Computed values

Calculations on the (100) surface of AgCu2AuSn2 (I4mm) (6.2 Å film) with DFT (PBEsol) yield a work function of 4.45 eV.
With DFT-LDA, we obtain for a (100) film of OsSb2 (thickness ≈ 9 Å) a work function of 4.84 eV.
With PBEsol+D3(BJ), we obtain for the (101) surface plane of CuO (P42/mmc, No. 131) (10.1 Å thick film) a work function of 5.42 eV. In experiments on CuO (C2/c), the work function is 5.34 eV (photoemission).
Calculations on a sheet of Pb3SiC2 (P3m1, No. 156) (1L nanosheet) with DFT-LDA (remark: doubtful) yield a work function of 4.78 eV.
Calculations on the (110) surface plane of CoFe (Pm-3m, No. 221) (7.8 Å thick film) with revPBE yield a work function of 3.98 eV.
With DFT-LDA, we obtain for the (001) surface plane of B27 TiSi (12.3 Å thick film) a work function of 4.31 eV.
Calculations on the (010) surface plane of TiNbO4 (Pnc2, No. 30) (4.7 Å thick film) with DFT (r2SCAN) (remark: doubtful) yield a work function of 4.46 eV.
With DFT (PBEsol), we obtain for the (110) surface plane of BiNbTe4 (Imma, No. 74) (8.5 Å thick film) a work function of 4.95 eV.
With DFT (PBE), we obtain for the (010) surface plane of CoPtSi2 (Pmc21, No. 26) (5.9 Å thick film) a work function of 4.54 eV.
Calculations on the (110) surface plane of AuAgZn2 (Fm-3m, No. 225) (4.4 Å thick film) with DFT (PBEsol) yield a work function of 4.52 eV.
Calculations on a sheet of NbWSe4 (Pmn21, No. 31) (2-layer slab) with DFT-LDA yield a work function of 5.84 eV.
With DFT-LDA, we obtain for the (11-20) surface of PdNiAl3 (P3m1) (6.1 Å film) a work function of 4.81 eV.